First-principles data

Calculations on the reaction H2O2* → 2 OH* on Ir(111) precovered with 1.9 hfac per nm² (1.61 nm² cell, hfac: hexafluoroacetylacetonate) with RPBE//rev-vdW-DF2 (remark: an adsorbed state may be short-lived; the saddle has no imaginary mode on a rigid slab; the saddle is mainly another motion than the bond's breaking; the reactant is unbound in this method, so this means little) yield a reaction barrier measured from the adsorbed reactant of 0.06 eV.
Calculations on the reaction Ru(CH2CHCH2)2(cod)* → Ru(CH2CHCH2)(CH2CCH2)(cod)* + H* on Ru(0001) precovered with 10.1 H per nm² (1.59 nm² cell, cod: 1,5-cyclooctadiene) with rev-vdW-DF2 (remark: this method missed its lab check on clean surfaces' barriers; the search may have missed a lower arrangement of the layer) yield a reaction barrier measured from the adsorbed reactant of 0.84 eV.
With RPBE//rev-vdW-DF2, we obtain for the reaction Rh(PF3)* → Rh* + PF3* on Rh(111) precovered with 6.0 P per nm² (1.01 nm² cell) (remark: the barrier may be too high, as the path starts above the reactants' lowest state) a reaction barrier measured from the adsorbed reactant of 1.35 eV.
With RPBE//rev-vdW-DF2, we obtain for *CH₃C(CH₂)CH₃ → *CH₃C(CH₂)CH₂ + *H on Ni₂Al₃(10-11) (Al-terminated) a reaction barrier measured from the adsorbed reactant of 1.24 eV and an ETS − E(gas-phase reactant) of 0.60 eV.
With r2SCAN+rVV10//rev-vdW-DF2, we obtain for the adsorbed-state dissociation Al(CH₃CH(CH₂)CH₃)Cl₂* → AlCl₂* + CH₃CH(CH₂)CH₃* on RuAl(110) terminated by both Al and Ru (remark: the same calculation in rev-vdW-DF2 missed its lab check; the slab's lower magnetic state isn't used) a reaction barrier measured from the adsorbed reactant of 0.56 eV and an ETS − E(gas-phase reactant) of -2.34 eV.
Calculations on the surface reaction MoOCl₃_ads → MoOCl₂_ads + Cl_ads on Mo(110) with 3.6 × 10¹⁴ cm⁻² of preadsorbed C₂H₅ (slab cell with a surface area of 1.12 nm²) with RPBE//rev-vdW-DF2 (remark: it may split as it lands; the layer rearranges into a higher form than its reference, and a lower one may exist; further bonds break past the saddle) yield a reaction barrier measured from the adsorbed reactant of 0.19 eV.